Computed values

Σ5(310) grain boundary in Cu (structure 2) with C at interstitial site 2 | PET-MAD (a learned potential, grain ang: 15, relaxed ang: 11) | segregation energy per defect -0.12 eV | grain boundary energy 1.20 J m-2 | GB excess volume 0.621 Å
Mo Σ9(221) GB with interstitial S at site 2 | r2SCAN | segregation energy per defect -2.84 eV | GB excess volume 0.593 Å
amorphous Ti$_{0.50}$Si$_{0.50}$ contact on Si (sample 1) with P in place of the Si atom at site 9 in the film (adjacent to 6 Ti and 3 Si) | HSE06 + SOC | bulk-to-site segregation energy -1.20 eV | electron injection barrier shift 0.031 eV
arsenic incorporated in the film on the Si site surrounded by 4 Ti and 5 Si atoms (site 8) in wide sample 4 of silicon contacted with amorphous Ti$_{0.50}$Si$_{0.50}$ | r2SCAN | volume expansion caused by the dopant 20.1 Å³ | energy left over after taking out the dopant atom 0.36 eV | magnitude of the residual volume change after removing the dopant 15 Å³
oxygen on a monolayer of Pd on Pt(111), after 300 L of O2 at 600 K | r²SCAN (VASP) | adsorption energy of the last-adsorbed oxygen atoms -1.45 eV | average O adsorption energy -1.45 eV
Σ7(123) grain boundary in Ir with substitutional Cl at the tight site | r2SCAN | segregation energy per defect -1.79 eV | grain boundary energy 0.49 J m-2 | GB excess volume 0.978 Å | area-specific resistance 0.752 fΩ m²
a Σ3(111) grain boundary in Mo | LDA (Quantum ESPRESSO, on a learned potential's structure) | grain boundary energy 2.049 J m-2
one hydrogen atom moving along the Si⁰–Si⁺¹–O pathway (entry 16, with a 2.34 Å Si–Si bond and a 139° Si–O–Si angle) at the model A interface between (001) silicon and SiO$_2$ in a system of charge +1 | HSE06 | defect formation energy E$_{form}$ (atom referenced to its energy in c-Si, reference host in the same charge state) -1.13 eV | reaction energy ΔE for the diffusion step -0.420 eV | activation energy for migration 1.41 eV
O→Si⁴⁺→O hopping path of O in a-SiO$_2$ (structure B, site 60, θ(Si–O–Si) = 130°, 141°) | HSE06 (VASP, on relaxed structures, arrangements: 3, test path: True) | activation energy for migration 2.45 eV
O-covered Ta(110) under a strain of -2% | the mean of r²SCAN and BEEF-vdW | O adsorption energy at 1/4 ML coverage -4.93 eV | oxygen adsorption energy for the coverage step from 1/4 to 1/2 ML -4.73 eV | ΔE$_{ads}$(O, 1/2 → 1 ML) -3.86 eV | work function at 1/4 ML relative to the clean surface -0.31 eV | perpendicular O vibrational frequency at 1/4 ML 491 cm^-1 | surface–subsurface layer swap energy with adsorbed O 0.00 eV per atom
B for Si in the film (site 1, with 3 Ti and 3 Si as neighbours) at a contact of amorphous Ti0.50Si0.50 on Si, wide sample 6 | r2SCAN | volume expansion caused by the dopant -3.74 Å³ | energy left over after taking out the dopant atom -0.00082 eV | magnitude of the residual volume change after removing the dopant 0.063 Å³
substitutional Sb on Si site 1 of plane 5, with 4 Si nearest neighbors, in sample 14 of an amorphous Ti$_{0.50}$Si$_{0.50}$ contact to Si | HSE06 + SOC | bulk-to-site segregation energy -0.19 eV | electron injection barrier shift -0.810 eV
the insertion of GeH2 into H3C-SnH3 | CCSD(T) at the basis limit | ΔE‡ for insertion 32.89 kJ mol⁻¹ | E(products) − E(reactants) -193.23 kJ mol⁻¹
O/Co(1 ML)/Cu(111) (ε = +3%) | the mean of r²SCAN and BEEF-vdW | O adsorption energy at 1/4 ML coverage -3.21 eV | oxygen adsorption energy for the coverage step from 1/4 to 1/2 ML -2.18 eV | ΔE$_{ads}$(O, 1/2 → 1 ML) -1.89 eV | work function at 1/4 ML relative to the clean surface 0.14 eV | perpendicular O vibrational frequency at 1/4 ML 427 cm^-1 | surface–subsurface layer swap energy with adsorbed O 0.58 eV per atom
elementary boron diffusion step via Se–Si⁴⁺–O around site 27 in model B of the Si(001)–SiO$_2$ boundary (substitutional Se at one O position, 153° and 144° Si–O–Si angles) | HSE06 | defect formation energy relative to the atom in c-Si 1.86 eV | reaction energy ΔE for the diffusion step 1.34 eV | activation energy for migration 2.92 eV
a Σ3(112) grain boundary in W with C in hole 1, in a 2-fold cell | r2SCAN | segregation energy per defect -1.82 eV | grain boundary energy -0.34 J m-2 | GB excess volume 0.299 Å | area-specific resistance 1.065 fΩ m²
the insertion of Al(CH3) into H3C-SiH3 | CCSD(T) (PySCF, basis: cc-pV(T+d)Z) | E(products) − E(reactants) -105.22 kJ mol⁻¹
a Σ11(113) grain boundary in Mo with C in hole 2 | r²SCAN (VASP, on a learned potential's structure, coarse mesh) | segregation energy per defect -1.94 eV | grain boundary energy 1.19 J m-2
O-covered Re–Ru–Re(0001) surface under a strain of -1% | r²SCAN (our DFT code, four layers) | O adsorption energy at 1/4 ML coverage -3.74 eV | perpendicular O vibrational frequency at 1/4 ML 541 cm^-1
Σ9(221) Rh grain boundary with B segregated to interstitial site 1, N to site 2 and S to site 3 | r2SCAN | GB excess volume 1.32 Å | area-specific resistance 0.823 fΩ m²
Σ27(115) grain boundary in Cu with substitutional S at the loose site (2-fold supercell) | r²SCAN (our DFT code, on a learned potential's structure, mesh ang: 32) | segregation energy per defect -0.63 eV | grain boundary energy 0.49 J m-2
Mo Σ13(510) GB with interstitial C (site 1) and substitutional O (expanded site) | PET-MAD (a learned potential, grain ang: 16, relaxed ang: 11) | segregation energy per defect -1.45 eV | grain boundary energy -0.16 J m-2 | GB excess volume 1.44 Å
O-covered Ag(111) under a strain of +2% | BEEF-vdW (VASP) | O adsorption energy at 1/4 ML coverage -0.28 eV | perpendicular O vibrational frequency at 1/4 ML 325 cm^-1
oxygen on a monolayer of V on Cr on V(110) at +2% strain | the mean of r²SCAN and BEEF-vdW | ΔE$_{ads}$(O, 1/2 → 1 ML) -3.61 eV | surface–subsurface layer swap energy with adsorbed O 0.44 eV per atom
the insertion of GeFCl into H3C-SiH3 | CCSD(T) at the basis limit | ΔE‡ for insertion 178.24 kJ mol⁻¹ | E(products) − E(reactants) -47.01 kJ mol⁻¹ | S–T splitting of the inserting fragment 315.27 kJ mol⁻¹
Si²⁺ → O → Si²⁺ hop of P in Si(110)/SiO$_2$ interface model A (across 24, Si–O–Si = 146°) | r²SCAN (VASP, on a learned potential's structure, mesh: 2) | defect formation energy relative to the atom in c-Si 4.37 eV
oxygen adlayer formed by exposing Rh(111) to 30 langmuirs of O$_2$ at 200 K | kinetic Monte Carlo on the mean of r²SCAN and BEEF-vdW | θ$_O$ 0.41 ML
substitutional C on Si site 11 (9 Ti neighbors) in the amorphous Ti$_{0.62}$Si$_{0.38}$ contact film on Si (sample 4) | a tunnelling model on HSE06 + SOC | log base 10 of the area-specific contact resistance in Ω cm² -9.22
a Σ5(310) grain boundary in W with Cl in hole 1 | r²SCAN (CP2K, on a learned potential's structure, f shell: True, mesh ang: 36, transmission mesh ang: 170) | area-specific resistance 1.796 fΩ m²
Σ19(116) Mo grain boundary with C at interstitial site 3, S at the loose substitutional site and O at the tight substitutional site | PET-MAD (a learned potential) | segregation energy per defect -1.30 eV | grain boundary energy -0.16 J m-2 | GB excess volume 1.15 Å
B_Si in the film at the a-Ti$_{0.50}$(Si,Ge)0.50/Si$_{0.5}$Ge$_{0.5}$ interface (sample 4, site 4, neighbors: 3 Ti, 2 Ge, 2 Si) | r²SCAN (our DFT code, on VASP's structure) | bulk-to-site segregation energy -0.54 eV | electron injection barrier shift -0.07 eV
Ir Σ5(210) GB (×2 cell) + P_i (site 1) + B_i (site 2) | PET-MAD (a learned potential) | segregation energy per defect -1.20 eV | grain boundary energy 0.22 J m-2 | GB excess volume 0.730 Å